DFT results

DFT (PBEsol) predicts that a (010)-oriented Ga4P2AsSb surface (Cm) (slab thickness = 4.0 Å) has an E_surf of 0.55 J/m².

PBEsol+D3(BJ) gives the (100) surface of In2PBr (Pmn21) (8.3 Å film) an E_surf of 0.39 J/m².

HSE06@PBE predicts that neutral antisite selenium on the sulfur sublattice (site 4 of 6) in ordered WS1.2Se0.8 (Cm) (cell size N_atoms = 30) has a calculated widest DOS gap near the Fermi level EF of 1.389 eV and a calculated gap between the highest occupied and lowest unoccupied levels of 1.389 eV.

EAM (force field) predicts that a (001)-oriented Fe2Pt3Ni surface (P2/m) (slab thickness = 19.8 Å) has an E_surf of 2.43 J/m².

vdW-DF2 gives a (11-20)-oriented ordered ZnS0.5Te0.5 surface (P3m1) (slab thickness = 4.0 Å) a VBM depth below vacuum of 5.97 eV.

DFT (PBEsol) gives Ag3Au5 (I4/mmm) an a of 5.728 Å and a cell length c of 8.200 Å.

DFT (r2SCAN) predicts that a substitutional gallium impurity at the cobalt site (next to 1 Co, 8 Fe and 3 Ni) in Fe8Co5Ni3 (P2/m) (1 out of 10) has a density of electronic states g(E) within roughly 0.4 eV on either side of the Fermi level of 0.783 states/eV per atom, a spin polarization near the Fermi level of -64.14 %, a net spin magnetization integrated over the cell of 61.9 μB and a maximum local spin moment of 2.830 μB.

DFT (r2SCAN) predicts that a (110)-oriented B1 AgCl surface (slab thickness = 11.9 Å) has a VBM depth below vacuum of 5.94 eV. Measurements on AgCl (Fm-3m) find an ionisation energy of 6 eV (photoemission threshold).

DFT (r2SCAN) predicts that Mg3ZnGe2Si2N8 (P1) has a directionally averaged hole effective mass (harmonic mean) of 1.534 m0 and a mixing energy relative to Zn2GeSiN4 and Mg2GeSiN4 in the P21 structure of -2.205 meV per atom.

DFT (PBEsol) predicts that Cr (Im-3m) (remark: doubtful) has a density of electronic states g(E) within roughly 0.4 eV on either side of the Fermi level of 0.740 states/eV per atom, an unscreened plasma energy averaged over polarisation directions of 7.366 eV and an orientation-averaged ρλ product of 5.691 10⁻¹⁶ Ω m².

DFT (PBEsol) predicts that Al3InAsSb3 (R3m) has an empirical Vickers hardness estimate of 4.266 GPa, an aggregate compressional wave velocity VP of 4.476 km/s, a polycrystalline transverse sound velocity of 2.479 km/s and a θD from elastic constants of 268.5 K.

DFT (PBE) gives TiTa2NbC4 (Cmmm) a density of electronic states g(E) within roughly 0.4 eV on either side of the Fermi level of 0.325 states/eV per atom.